With RPBE//rev-vdW-DF2, we obtain for the Si-terminated PtSi(011) surface with adsorbed Cl atoms (lattice axes b < a < c) (in-plane cell area 1.58 nm²) (remark: not checked against measurements) a mean formation energy per adsorbate (0.6 per nm², against Cl2(g)) of -2.19 eV, a mean formation energy per adsorbate (2.5 per nm², against Cl2(g)) of -2.20 eV, a mean formation energy per adsorbate (3.8 per nm², against Cl2(g)) of -2.20 eV, a mean formation energy per adsorbate (5.1 per nm², against Cl2(g)) of -2.20 eV, a mean formation energy per adsorbate (5.7 per nm², against Cl2(g)) of -2.00 eV and a mean formation energy per adsorbate (6.3 per nm², against Cl2(g)) of -1.85 eV.
With ωB97M-V/SMD//B3LYP-D4, we obtain for the aqueous cleavage of the Si-O bond of Si(OH)3-OB(OH)3⁻ (a cluster model of borosilicate glass) by HF with H3O⁺ (3 more waters included explicitly, 1 mol dm⁻³ etchant with its components already associated, proceeds associatively) (remark: this method missed its lab check) an electronic energy of the third intermediate relative to the separated reactants (adduct) of -90.9 kJ/mol, an electronic energy of the fourth transition state relative to the separated reactants (H transfer) of -89.1 kJ/mol, an electronic energy of the fourth intermediate relative to the separated reactants (adduct) of -108.3 kJ/mol, an electronic energy of the fifth transition state relative to the separated reactants (Si-O breaks) of -100.6 kJ/mol and an electronic energy of the product complex relative to the separated reactants of -116.6 kJ/mol.
Calculations on the Mg_C defect in carbon [Fd-3m, #227] (most favourable atomic arrangement for each defect charge) with DD-r²SCAN yield a transition level above valence band (0/-1) of 2.25 eV, a pressure coefficient of the transition level's height above the valence band (0/-1) of 1 meV/GPa and a pressure coefficient of the transition level's depth below the conduction band (0/-1) of 4 meV/GPa.
Calculations on off-center H on the Ru site in ruthenium [P6_3/mmc, #194] with r2SCAN meta-GGA (remark: not checked against measurements) yield a formation energy relative to that of H's most stable site of 2.29 eV.
With DFT-LDA, we obtain for a rutile (001) TiO2/GeO2 SL (3 and 1 cation planes in turn, stress-free, space group Amm2, the ideal rutile cell's axes a ≤ b, single domain at 0 K and fixed strain) (remark: the same calculation in r2SCAN+rVV10 missed its lab check; the cell is polar, so this may be a frozen ferroelectric's response; undoped rutile TiO2 comes out much too soft) a lowest principal static permittivity of 48.1, a middle principal static permittivity of 66.4 and a highest principal static permittivity of 105.
With RPA+rSE@PBEsol//r²SCAN+rVV10, we obtain for H2S adsorbed on amorphous InGaZnO4 with 6.9 OH per nm² (coverage 0.86 per nm², intact) (remark: not checked against measurements; one small patch, and a learned potential made the glass; the surface is metastable, as it has a lower form; at best metastable, as a reacted form is lower in r2SCAN+rVV10) an adsorption energy (negative if bound) of -0.55 eV.
With HSE06 + Boltzmann transport with a constant mean free path, we obtain for NiAs-type rhodium monotelluride (r2SCAN lattice parameters and atomic positions) (remark: the same calculation in r2SCAN missed its lab check; the mean Hall coefficient's sign depends on the scattering that is assumed) an ordinary weak-field Hall coefficient at 295 K (negative if electron-like) (field along a) of 0.865 ×10⁻¹⁰ m³/C, an ordinary weak-field Hall coefficient at 295 K (negative if electron-like) (field along c) of -1.66 ×10⁻¹⁰ m³/C and an ordinary weak-field Hall coefficient at 295 K (negative if electron-like) (averaged over directions) of 0.024 ×10⁻¹⁰ m³/C.
With transition-state theory on rev-vdW-DF2//r²SCAN+rVV10 (no better than guessing on published processes), we obtain for the initial uptake of MoCl5 after the inhibitor butanethiol (100 Pa; a layer with a one-molecule gap in each cell wherever it stays) on bare TiN(100) versus amorphous SiO2 with 4.1 OH per nm² (precursor at 10 Pa) (remark: this method missed its lab check on sticking probabilities; first steps on ideal surfaces, not a film's selectivity; one patch of a glass that a learned potential made; the limits are for a further step that takes 1 s or no time; the slab has a lower form; this approach missed its lab check on selectivity; uptake on SiO2 may be too low; uptake on TiN(100) is rough) a lower limit of log10 of the uptake rate on TiN(100) over that on SiO2 (250 °C) of -9.6, a lower limit of log10 of the uptake rate on TiN(100) over that on SiO2 (400 °C) of -7.6, a lower limit of log10 of the uptake rate on TiN(100) over that on SiO2 (550 °C) of -6.2, a upper limit of log10 of the uptake rate on TiN(100) over that on SiO2 (250 °C) of -4.2, a upper limit of log10 of the uptake rate on TiN(100) over that on SiO2 (400 °C) of -3.3 and a upper limit of log10 of the uptake rate on TiN(100) over that on SiO2 (550 °C) of -2.8.
With r²SCAN+rVV10, we obtain for zinc blende GaN with Si on 12.5% of the cation sites and compensating vacancies on 4.17% of the cation sites (stress-free, one quasi-random Ga40Si6N48 cell) a volume per cation site of 21.94 Å³.
With r2SCAN meta-GGA, we obtain for a twofold-coordinated N with a dangling bond (bonded to two Si) near the Si4O5N2/Si(001) interface (3.7 Å into the amorphous Si4O5N2 from interface 2, EF at the VBM of Si, vs. H2 molecules) (remark: one site in one model; not checked against measurements) a formation energy from the H-passivated site (charge -1) of 2.45 eV.
Calculations on the 13 O atoms (those within 4 Å of the defect) at interstitial H (charge -1; as H on metal; nearest metals Ga at 1.7 Å, Zn at 1.8 Å, Zn at 2.7 Å, Ga at 3.0 Å and Ga at 3.1 Å) in In-Ga-Zn oxide (amorphous, 2:2:1 metal atomic ratio) with r2SCAN meta-GGA (remark: not checked against measurements; a learned potential made the glass; usually not the lowest form at this charge; without the cell's charged background, about 0.2 eV higher per unit of positive charge) yield a mean initial-state O 1s binding-energy shift (relative to the same atoms without the defect) of -0.22 eV.
Calculations on polar o-Hf0.5Zr0.5O2 with 3.12% of the cations replaced by Ca and 1.56% of the O sites left vacant as compensation (coherently strained (001) film, +1% biaxial, disorder represented by one Zr16Hf15CaO63 quasirandom cell, single ferroelectric domain, 1-axis long, 3-axis parallel to the fluorite-referenced polarization) with r2SCAN meta-GGA (remark: not checked against measurements) yield an elastic constant C11 of 301 GPa, an elastic constant C22 of 375 GPa, an elastic constant C33 of 370 GPa, an elastic constant C23 of 118 GPa, an elastic constant C13 of 89 GPa and an elastic constant C12 of 107 GPa.
With HSE06 hybrid DFT, we obtain for an O vacancy near the interface of amorphous SiO2 on amorphous InGaZnO4 (0.1 Å into the amorphous SiO2 from interface 2, at a site bonded to 2 In + 1 Si) (remark: one site in one model) a net spin moment (charge state +2) of 0.00 μB and a shortest distance across the vacancy, In-In (charge state +2) of 3.78 Å.
With r2SCAN meta-GGA, we obtain for a free-standing [100] NW (diameter 1.48 nm) of copper dialuminide [I4/mcm, #140] (72 atoms/cell, cell formula Al48Cu24) (remark: not checked against measurements; partly reconstructed from the ideal cut) an excess energy over the bulk crystal (0 K) of 0.357 eV/atom and an excess energy per nominal surface area (0 K) of 1.47 J/m².
With rev-vdW-DF2, we obtain for subsurface interstitial O under the Al-terminated RuAl(100) surface (1.4 O atoms/nm², most stable site up to 2.15 Å deep) a largest displacement of a host atom of 0.61 Å and a strain energy of the host lattice of 1.58 eV.
With ωB97M-V//r²SCAN+rVV10, we obtain for the reaction Y* + 3 F* + 3 CH4(g) → Y vacancy + Y(CH3)3(g) + 3 HF(g) at a top Y atom (originally bonded to 8 F) on YF3(010) (1.66 nm² cell) (remark: r2SCAN+rVV10 missed its lab check on which materials etch) an overall reaction energy per atom removed of 14.85 eV.
Calculations on the elementary step C2H6* → C2H5* + H* at the N/Ti-terminated (100) surface of TiN with harmonic transition-state theory on optB88-vdW//rev-vdW-DF2 (remark: the same calculation in rev-vdW-DF2 missed its lab check on barriers) yield a log10 of the forward rate constant in s⁻¹ (200 °C) of -3.4, a log10 of the forward rate constant in s⁻¹ (300 °C) of -0.8, a log10 of the forward rate constant in s⁻¹ (400 °C) of 1.0, a log10 of the backward rate constant in s⁻¹ (300 °C, per site at unit coverages) of 7.4 and a log10 of the reaction probability per collision from the gas (300 °C) of -12.5.
Calculations on the gas-phase ion-pair formation e⁻ + Ru(allyl)(CO)2 → Ru(CO)2⁺ + allyl⁻ + e⁻ with r²SCAN-D4//ωB97X-D3(BJ) (remark: not checked against measurements) yield a thermochemical threshold energy at 0 K of 10.29 eV.
Calculations on Ta on Sc's site at the coherent twin boundary on (111) in Al3Sc [Pm-3m] (a mirror twin) with RPBE on rescaled r²SCAN geometries (VASP) (remark: not checked against measurements; the reference site may not be converged) yield a segregation energy (on the site nearest the fault plane, negative if bound) of 0.077 eV and a segregation energy (on the lowest site near the fault, negative if bound) of 0.008 eV.
With r²SCAN+rVV10//rev-vdW-DF2, we obtain for O2 on Al/Ir-terminated IrAl(110) (remark: the same calculation in rev-vdW-DF2 missed its lab check on binding energies; some starts fell apart, so it may be short-lived) a harmonic free energy of adsorption at 10 Pa (200 °C) of 0.01 eV, a harmonic free energy of adsorption at 10 Pa (300 °C) of 0.25 eV and a harmonic free energy of adsorption at 10 Pa (400 °C) of 0.50 eV.
With DD-r²SCAN, we obtain for the Rh_Al defect in α-alumina (spin-polarized, total moment 1 μB at charge state +1 and 0 μB at charge state 0) a mass-weighted displacement ΔQ between the charge states (+1/0) of 0.84 amu^½ Å and a largest displacement of an atom between the charge states (+1/0) of 0.06 Å.
With HSE06 on r²SCAN geometries, we obtain for an O atom (bonded to 1 In and 3 Zn; 3.16 Å from the defect) at an O vacancy holding one H (charge +1; as H on metal; the missing O was bonded to 4 Zn; nearest metals Zn at 2.0 Å, Zn at 2.0 Å, Zn at 2.0 Å, Zn at 3.0 Å and Zn at 3.4 Å) in amorphous In-Ga-Zn oxide (In:Ga:Zn = 1:1:4) (remark: such values missed their lab check; a learned potential made the glass) a quadrupole coupling C_Q of ¹⁷O of 1.79 MHz.
Calculations on the reaction Ti(CH3CH(CH3)O)(CH3C(CH3)O)* → Ti(CH3CH(CH3)O)* + CH3C(CH3)O* on Si/Ti-terminated C54-TiSi2(131) (axes a < b < c) with r²SCAN+rVV10//rev-vdW-DF2 (remark: the same calculation in rev-vdW-DF2 missed its lab check; the saddle has no imaginary mode on a rigid slab; the barrier may be too low, as DFT didn't follow the whole path) yield an activation barrier from the adsorbed reactant of 2.02 eV.
With r²SCAN+rVV10, we obtain for a surface Mo atom (bonded to 10 Mo, and to Si of the adsorbate; level with the adsorbate-free surface's top heavy atom) beside the adsorbed product of the step SiMe3(NMe2) → SiMe3* + NMe2* on clean Mo(110) surface (areal coverage of 0.89 per square nanometer) (remark: the product may have lower forms) a shortest bond length Mo-Mo of 2.65 Å, a longest bond length Mo-Mo of 3.16 Å and a bond length Mo-Si (to the adsorbate) of 2.63 Å.
Calculations on a Zn atom (bonded to 5 O at 1.92 to 2.17 Å) in indium zinc oxide (amorphous, 1 In per 3 Zn) (sample 3, generated by quenching, no defect introduced) with r2SCAN meta-GGA (remark: such values missed their lab check; a learned potential made the glass) yield a quadrupole coupling C_Q of ⁶⁷Zn of -10.8 MHz and a field-gradient asymmetry η of 0.59.
With r²SCAN+rVV10, we obtain for the band of the antisymmetric Hf-O stretch of O bonded to C and two Hf (mixed with the skeletal bend at Hf bonded to seven O; one mode per cell) at the reacting site after the step O-H* + Hf(OMe)4 → O-Hf(OMe)3* + MeOH on hydroxylated monoclinic HfO2(-111), with 2.3 terminal OH and 2.3 bridging OH per nm² (1.3 nm² cell) (remark: the product may have lower forms; less sure, as it couples to atoms that were held) a share of the named motion in the band of 40 %.
Calculations on an isolated neutral Na–Ba atom pair (most stable electronic state found within the spin-unrestricted approach) with scalar-relativistic r²SCAN yield a net number of unpaired spins (1.1 Å apart) of 1, a net number of unpaired spins (1.2 Å apart) of 1, a net number of unpaired spins (1.3 Å apart) of 1, a net number of unpaired spins (1.4 Å apart) of 1, a net number of unpaired spins (1.5 Å apart) of 1 and a net number of unpaired spins (3.25 Å apart) of 1.
With optB88-vdW//r²SCAN+rVV10, we obtain for the reaction SiH4 → SiH3* + H* on clean p(2×2)-reconstructed Si(100) surface with asymmetric dimers (A = 1.18 nm² per cell) (remark: not checked against measurements) a reaction energy (from the separated reactants to the adsorbed products) of -2.07 eV.
Calculations on the gas-phase dissociative ionization e⁻ + V(NEtMe)4 → V(NEtMe)3 + NEtMe⁺ (rearranged) + 2 e⁻ with r²SCAN-D4//ωB97X-D3(BJ) (remark: not checked against measurements) yield a thermochemical threshold energy at 0 K of 8.30 eV.
With transition-state theory on ωB97M-V//r²SCAN+rVV10, we obtain for tetrakis(dimethylamido)molybdenum adsorbed on a-Si3N4 slab terminated by NH2 (4.3 nm⁻²) and NH (4.3 nm⁻²) (in-plane cell area 1.16 nm², pressure of the gas 10 Pa) (remark: not checked against measurements; one patch of a glass that a learned potential made; the reference surface relaxed to a lower form; the slab has a lower form) a log10 of the equilibrium fractional coverage by the intact molecule, ignoring reactions (250 °C) of -6.3.
Calculations on GaN (wurtzite), Hf content 12.5% of cation sites, compensating cation vacancies 4.17% of cation sites (unstressed, disorder represented by a single Ga40Hf6N48 quasirandom cell) with r2SCAN meta-GGA (remark: not checked against measurements) yield a longitudinal sound speed along c at open circuit of 6.77 km/s.
With HSE06 hybrid DFT, we obtain for O on N's site in wurtzite AlN [P63mc] (charge 0, spin 1/2, about Cs symmetry, nucleus: Al with 4 N at 1.87 to 1.90 Å, 3.12 Å from the atom with the most spin, mean of 2 alike) (remark: this charge is never the stable one; the isotropic part lacks core polarization) an isotropic ²⁷Al hyperfine coupling a of 32.2 MHz and an axial ²⁷Al hyperfine coupling b (A∥ = a + 2b) of 1.59 MHz.